Simulation summary

Task: estimate the HSE06 + one-dimensional multiphonon theory result for N on O's site in hexagonal La2O3 in P-3m1 (net spin 2 μB at charge +3 and 1 μB at charge +2) (remark: one charge is never the lowest (negative U); the host also self-traps holes; such values missed their lab check badly, and real capture can be far faster).
Answer: direct multiphonon hole capture cross-section at 300 K, charge state +2 5e-18 cm², direct multiphonon hole capture cross-section at 150 K, charge state +2 4.8e-19 cm², direct multiphonon hole capture cross-section at 450 K, charge state +2 1.4e-17 cm², C$_{p}$ (300 K, direct multiphonon capture, defect charge q = +2 before capture) 3.9e-11 cm³/s and activation energy of the hole capture cross section near 300 K for charge state +2 0.07 eV

Q: What does r2SCAN give for Re substituted at the Ta position in non-crystalline Cu$_{50}$Ta$_{50}$ (unweighted average over sites) (remark: not checked against measurements; a learned potential made the glass; only 1 site gave a value; sites were chosen for an easy hop of the host's atom)?
A: The binding energy to a neighboring Ta vacancy (positive = attractive) is -0.56 eV and the energy barrier for hopping into an adjacent Ta vacancy is 1.61 eV.

Task: estimate the PBEsol ΔSCF on r2SCAN+rVV10 geometries result for an O atom (bonded to H and C, and to Zn of the surface; donating an H bond to O) of intact adsorbed HCOOH on hydroxylated (0001) slab of wurtzite ZnO (bridging OH: 5.6 nm⁻²) (0.92 nm⁻² coverage) (remark: not checked against measurements; the slab has an unscreened polarization field; at best metastable, as a reacted form is lower; a bond of the surface opens).
Answer: O 1s core-level shift with respect to the O atom bound to H and C in gaseous HCOOH -4.91 eV

Task: estimate the HISS result for Zn incorporated on the Si sublattice ($\mathrm{Zn_{Si}}$) in zincblende SiGe (ordered-alloy cell, N↑ − N↓ equivalent to 1 μB with defect charge -1 and 0 μB with defect charge -2) (remark: such barriers missed their lab check, and real ones can be far lower).
Answer: height of the crossing point above the initial-state minimum in the configuration coordinate diagram, electron capture at q = -1 0.36 eV